Computed values

## Zn3AuCu2Pd6 [No. 65]
DFT (LDA) results
DOS within ~0.4 eV of EF: 0.268 states/eV per atom